Compound	Space group	System	Method	Calculated optical gap (first bright exciton, based on the G₀W₀ band gap) [eV]
Sn2(BO3)Br	P321	gap: G0W0	the Bethe-Salpeter equation (on r²SCAN's bands, from G0W0's gap)	3.89
baria	#194	gap: G0W0	the Bethe-Salpeter equation (on r²SCAN's bands, from G0W0's gap)	3.75
Cs2S2O5	C2/c	gap: G0W0	the Bethe-Salpeter equation (on r²SCAN's bands, from G0W0's gap)	5.62
SrSiN2	P21/c	gap: G0W0	the Bethe-Salpeter equation (on r²SCAN's bands, from G0W0's gap)	4.62
alpha-anhydrous sodium tetraborate	-	-	the Bethe-Salpeter equation (on r²SCAN's bands, from G0W0's gap)	6.99
NbLiO2F2	#119	gap: G0W0	the Bethe-Salpeter equation (on r²SCAN's bands, from G0W0's gap)	3.98
ZnZrNb2O8	P2	-	the Bethe-Salpeter equation (on r²SCAN's bands, from G0W0's gap)	4.45
KZn2BO3Cl2	#155	-	the Bethe-Salpeter equation (on r²SCAN's bands, from G0W0's gap)	6.35
K3Sn2O3Br	P-3m1	gap: G0W0	the Bethe-Salpeter equation (on r²SCAN's bands, from G0W0's gap)	3.71
Na16O7	#225	gap: G0W0	the Bethe-Salpeter equation (on r²SCAN's bands, from G0W0's gap)	1.74
TaScMg2O6	#146	gap: G0W0	the Bethe-Salpeter equation (on r²SCAN's bands, from G0W0's gap)	5.87
SrAlHF6	#5	gap: G0W0	the Bethe-Salpeter equation (on r²SCAN's bands, from G0W0's gap)	10.63